First-principles data

- Sr<sub>3</sub>Sb<sub>2</sub> in P-3m1: r²SCAN+rVV10 first-neighbor distance r(Sr–Sb) 3.29 Å
- Ca<sub>2</sub>Zn<sub>2</sub>Ga in C2/m: r2SCAN maximum ρλ over the transport axes 31.3 ×10⁻¹⁶ Ω m²
- KLi<sub>3</sub>Ca<sub>4</sub>Cl<sub>12</sub> in Im-3: r²SCAN+rVV10 η of the EFG at Ca 0.00, unsigned quadrupole coupling constant (QCC) of Ca 0.327 MHz, frequency of the uppermost Ca NQR line 0.070 MHz, V<sub>zz</sub> at the Cl nucleus -3.35 ×10²¹ V/m², η of the EFG at Cl 0.54, unsigned quadrupole coupling constant (QCC) of Cl 6.61 MHz
- KTlMg2F6 in P4/mmm: r2SCAN volume 13.1 Å^3/atom
- Au<sub>3</sub>SiBi in Imma: r2SCAN V<sub>zz</sub> at the Si nucleus -1.63 ×10²¹ V/m², η of the EFG at Si 0.24, V<sub>zz</sub> at the Bi nucleus -2.78 ×10²¹ V/m², η of the EFG at Bi 0.49, unsigned quadrupole coupling constant (QCC) of Bi 28.4 MHz, frequency of the uppermost Bi NQR line 4.63 MHz
- HfFeIr in Imma: r2SCAN Hf 5d orbital occupancy per atom 3.1, normalized first moment of the occupied Hf 5d projected density of states about E<sub>F</sub> -2.84 eV, Fe 3d orbital occupancy per atom 6.6, normalized first moment of the occupied Fe 3d projected density of states about E<sub>F</sub> -3.02 eV, Ir 5d orbital occupancy per atom 7.9, normalized first moment of the occupied Ir 5d projected density of states about E<sub>F</sub> -3.60 eV
- KUI<sub>2</sub>Br<sub>8</sub> in P-1: r²SCAN+rVV10 V<sub>zz</sub> at the K nucleus -0.93 ×10²¹ V/m², η of the EFG at K 0.81, unsigned quadrupole coupling constant (QCC) of K 1.36 MHz, frequency of the uppermost K NQR line 0.750 MHz, V<sub>zz</sub> at the I nucleus 169 ×10²¹ V/m², η of the EFG at I 0.01
- NiPd2Ag in P4/mmm: r2SCAN unscreened free-carrier plasma energy ħω_p 4.99 eV, lowest principal unscreened plasma frequency 4.05 eV, plasmonic quality factor −ε<sub>1</sub>/ε<sub>2</sub> at 633 nm 0.64, total solar absorptance of an opaque surface 30 %, VLT (10 nm film) 25 %, hyperbolic bandwidth 0.00 eV
- Hg<sub>3</sub>VO<sub>2</sub>F<sub>6</sub> in C2/m: r²SCAN+U+rVV10 hull distance 25 meV/atom, calculated density 7.30 g/cc, spin-orbit-corrected formation energy per atom -1.863 eV per atom
- SrCF in C2/m: r2SCAN hull distance 16 meV/atom, E<sub>coh</sub> 5.61 eV per atom, calculated density 3.71 g/cc
- FrHS<sub>3</sub> in P2<sub>1</sub>: r²SCAN+rVV10 E(VB) − E(VB−1) 0.00 eV
- VFeIr<sub>2</sub> in P4/mmm: r2SCAN modulus of the V atomic spin moment with SO coupling 1.10 μB, modulus of the Fe atomic spin moment with SO coupling 2.84 μB, modulus of the Ir atomic spin moment with SO coupling 0.15 μB, total spin magnetization with SOC 1.83 μB per formula unit
- TiV<sub>3</sub>Ga<sub>2</sub> in C2/m: r2SCAN V<sub>zz</sub> at the Ti nucleus -3.04 ×10²¹ V/m², η of the EFG at Ti 0.87, unsigned quadrupole coupling constant (QCC) of Ti 18.2 MHz, frequency of the uppermost Ti NQR line 3.58 MHz
- YInSe<sub>3</sub> in R3m: r²SCAN+rVV10 E(VB) − E(VB−1) 0.00 eV
- FeIrP in F-43m: r2SCAN volume 13.3 Å^3/atom
- HfZr<sub>2</sub>Cu<sub>4</sub>Si<sub>4</sub> in Immm: r2SCAN intraband plasma frequency 3.43 eV, rms Fermi velocity ⟨v_F²⟩^(1/2) 3.90 ×10⁵ m/s, ρλ 18.5 ×10⁻¹⁶ Ω m², minimum plasma frequency 3.01 eV, maximum Drude plasma frequency 4.00 eV, resistivity scaling figure of merit ρλ for the best axis 13.7 ×10⁻¹⁶ Ω m²